Computed values

formula	space group	case	theory	remark	result
4H-silicon carbide	#186	Cl-N pair (Cl<sub>C</sub>–N<sub>C</sub>), 4H polytype, charge +1, spin 1/2, on the hexagonal site of C and the hexagonal site of C, about C1 symmetry, nucleus: C with 4 Si at 1.87 to 1.89 Å, 4.36 Å from the atom with the most spin	HSE06 hybrid DFT	-	principal ¹³C hyperfine value (smallest in size) 19.6 MHz; principal ¹³C hyperfine value (middle in size) 19.7 MHz; principal ¹³C hyperfine value (largest in size) 23.4 MHz; core-polarization part of the isotropic ¹³C hyperfine coupling -0.75 MHz
Zr(C<sub>2</sub>H<sub>5</sub>)Cl<sub>3</sub> adsorbed on Al-terminated D023-ZrAl<sub>3</sub>(110)	-	-	rev-vdW-DF2	-	shortest bond from adsorbate Zr to surface Al 2.92 Å; shortest bond from adsorbate Zr to surface Zr 2.98 Å; shortest bond from adsorbate C to surface Al 2.21 Å; shortest bond from adsorbate Cl to surface Al 2.39 Å; Zr-C bond length within the adsorbate 2.48 Å; Zr-H bond length within the adsorbate 2.17 Å
heavily thallium-doped 3C-SiC (F-43m) with 1.56% silicon-site substitution (7.6×10²⁰ cm⁻³)	-	periodic charge-neutral doping, pristine r2SCAN lattice constants, SOC not included	LAK on r2SCAN geometries	not checked against measurements; the valence band edge is ill-defined	computed mean energy of the majority-spin impurity band in the gap (above the valence band edge) 0.14 eV; computed bottom of the majority-spin impurity band in the gap (above the valence band edge) 0.01 eV; computed top of the majority-spin impurity band in the gap (above the valence band edge) 0.24 eV; filling of the majority-spin impurity band in the gap 100 %; share on Tl of the majority-spin impurity band in the gap 13 %; share on Tl's neighbors of the majority-spin impurity band in the gap 29 %
amorphous InGaZnO<sub>4</sub> with a surface OH density of 6.9 nm⁻²	-	band of the scissor of SiH2 bonded to N and O (one mode per cell) at the reacting site before the step O-SiH2(NHtBu)* + H2O → O-SiH2(OH)* + tBuNH2 (earlier: SiH2(NHtBu)2 binds at O-H and loses NHtBu as tBuNH2), 1.2 nm² supercell	rev-vdW-DF2	not checked against measurements; one small patch, and a learned potential made the glass	infrared intensity (per cell, field normal to the surface) 0.1 km/mol
LiNbO3-type lithium tantalate	-	vanadium dopant on a Li site	HSE06 hybrid DFT	this method missed its lab check on levels	emission width at 300 K (electron capture at charge +3) 0.77 eV
extra O atom at an interstitial site near the amorphous Al<sub>2</sub>O<sub>3</sub>/amorphous InGaZnO<sub>4</sub> interface	-	1.5 Å into the amorphous InGaZnO4 from interface 2, bonded to 1 Al + 1 O at charge 0, bonded to 1 Al + 2 In at charge -2, Fermi level at the VBM of amorphous InGaZnO4, against O2 molecules	r2SCAN meta-GGA	one site in one model; not converged with the cell's size; not checked against measurements	formation energy (charge -1) 1.64 eV
amorphous multicomponent oxide with In, Ga and Zn cations in a mole ratio of 3:1:2	-	In atom (bonded to 6 O; 3.43 Å from the defect) at interstitial H (charge +1; as a hydroxyl; nearest metals In at 2.5 Å, Ga at 2.5 Å, In at 2.6 Å, In at 2.7 Å and Zn at 2.8 Å)	r2SCAN meta-GGA	not checked against measurements; a learned potential made the glass; without the cell's charged background, about 0.2 eV higher per unit of positive charge; with the core hole its sign may differ	initial-state In 1s binding-energy shift (relative to its element's mean in the defect-free film) 0.14 eV; initial-state In 1s binding-energy shift (relative to the same atom without the defect) 0.04 eV
additional F atom in a-WN	-	averaged over supercells, no ZPE correction	PBEsol on rescaled r2SCAN geometries	not checked against measurements; a cell of the glass isn't fully settled; the settled glass's own saddles weren't calculated, which makes the barrier unsure; for H in metallic glasses such barriers are mostly above the measured ones; a learned potential made the glass	activation energy of permeation (per atom, from F2 gas) 0.20 eV
bilayer MoSSe with the S–S interface (Se–Mo–S/S–Mo–Se) and AbA BcB stacking	-	1 GPa pressure applied perpendicular to the layers, first letter is the lowest site, anion sites in capitals	DFT-LDA	not checked against measurements	valence band maximum relative to the vacuum above -4.683 eV; conduction band minimum relative to the vacuum above -4.021 eV
polar orthorhombic hafnium oxide	#29	F-Ti pair (F<sub>O</sub>–Ti<sub>Hf</sub>), charge 0, spin 1/2, on the O site with 3 Hf at a mean 2.10 Å, about C1 symmetry, nucleus: Hf with 7 O at 2.04 to 2.24 Å, 3.9 Å from the atom with the most spin	PBEsol on HSE06 geometries	the electron may be partly the host's own	net spin on the atom (in its Voronoi cell) 0.004 electrons
amorphous multicomponent oxide with In, Ga and Zn cations in a mole ratio of 5:1:6	-	O atom (bonded to 3 In and 1 Zn at 2.00 to 2.38 Å), pristine structure from quench run 5	LAK on r2SCAN geometries	such values missed their lab check; a learned potential made the glass	quadrupole coupling C_Q of ¹⁷O -2.15 MHz
Rh	Fm-3m	cleavage through a sheet of Ti on Rh sites in the (111) plane, 4.0 Ti per nm² or 1 per 4 primitive cells of the plane, neutral cell, cut between atomic planes 2.19 Å apart	r2SCAN meta-GGA	not checked against measurements; r2SCAN probably overstates the clean faces' magnetism	change in the rigid work of separation per Ti atom (from the pure crystal's) 0.43 eV; peak traction (in rigid separation) 35.2 GPa; relative change in the peak traction (from the pure crystal's) 1.9 %